Simulation summary

At the HSE06 on r²SCAN+rVV10 geometries level, an α-In2Se3-type monolayer of Al2S2Se (S-Al-S-Al-Se from the bottom) (the polar form is the one with its fourfold metal below, uniform polarization reversal at fixed lattice) (remark: not checked against measurements; not at this method's own saddle) shows a switching barrier (from the polar form) of 208.68 meV per 5-atom cell.

At the r²SCAN+rVV10 level, monolayer GaInS2Se in the α-In2Se3 structure (bottom to top: S-Ga-Se-In-S) (polar form with its fourfold metal at the bottom, uniform polarization reversal at fixed lattice) (remark: not checked against measurements) shows a switching barrier (from the polar form) of 427.24 meV per 5-atom cell and a switching barrier (back from the reversed form) of 7.09 meV per 5-atom cell.